First-principles data

crystal & symmetry & system & method & remark & surface binding energy per adsorbed H atom with respect to ½ H2 (negative if favourable, not ZPE-corrected) [eV] \\
\hline
Ir & Fm-3m, #225 & free-standing 0.77 nm thick (100) film, 4 layers of atoms, upper face decorated with ordered hydrogen adatoms at an areal density of 6.7 nm⁻² & r²SCAN & not checked against measurements & -0.81 \\
Cu & Fm-3m, #225 & free-standing 3.1 nm thick (111) film, 15 layers of atoms, upper face decorated with ordered hydrogen adatoms at an areal density of 9 nm⁻² & RPBE on rescaled r²SCAN geometries & not checked against measurements & -0.05 \\
RuAl & Pm-3m & free-standing 1.05 nm thick (110) film, 5 atomic layers, with 7.9 H atoms/nm² adsorbed in an ordered layer on the top face & PBEsol on rescaled r²SCAN geometries & not checked against measurements & -0.94 \\
NiAl & Pm-3m, #221 & free-standing 1.29 nm thick (100) film, 9 atomic layers, Al-terminated on both sides, ordered H adlayer of 6.1 atoms/nm² on the top surface & RPBE on rescaled r²SCAN geometries & not checked against measurements & -0.29 \\
Rh & Fm-3m, #225 & free-standing 0.66 nm thick (111) film, 3 layers of atoms, upper face decorated with ordered hydrogen adatoms at an areal density of 8 nm⁻² & r²SCAN & not checked against measurements; magnetic here, unlike the bulk, perhaps spuriously & -0.52 \\
CoSi & P213 & free-standing 0.66 nm thick (100) film, 12 atomic layers, both faces Co/Si-terminated and cut 0.87 Å above the next Co/Si layer, with 5.2 H atoms/nm² adsorbed in an ordered layer on the top face & r²SCAN & not checked against measurements; magnetic here, unlike the bulk, perhaps spuriously & -0.32 \\
NiSi & Pnma, #62 & free-standing 1.17 nm thick (010) film, 7 layers of atoms, upper face decorated with ordered hydrogen adatoms at an areal density of 3.5 nm⁻² & PBEsol on rescaled r²SCAN geometries & not checked against measurements & -0.46 \\
WSi2 & I4/mmm, #139 & free-standing 0.68 nm thick (110) film, 3 layers of atoms, upper face decorated with ordered hydrogen adatoms at an areal density of 5.6 nm⁻² & RPBE on rescaled r²SCAN geometries & not checked against measurements & -0.18 \\
Al & Fm-3m, #225 & free-standing 0.69 nm thick (111) film, 3 layers of atoms, upper face decorated with ordered hydrogen adatoms at an areal density of 7.3 nm⁻² & r²SCAN & not checked against measurements; the adsorbed layer is unstable against desorbing as molecules & 0.30 \\
IrAl & Pm-3m, #221 & free-standing 0.64 nm thick (110) film, 3 layers of atoms, upper face decorated with ordered hydrogen adatoms at an areal density of 7.9 nm⁻² & RPBE on rescaled r²SCAN geometries & not checked against measurements & -0.50 \\
MoSi2 & I4/mmm & free-standing 0.68 nm thick (110) film, 3 atomic layers, with 5.6 H atoms/nm² adsorbed in an ordered layer on the top face & r²SCAN & not checked against measurements & -0.11 \\
CoSi2 & Fm-3m, #225 & free-standing 1.24 nm thick (100) film, 9 atomic layers, Si-terminated on both sides, ordered H adlayer of 7.1 atoms/nm² on the top surface & r²SCAN & not checked against measurements & -0.67 \\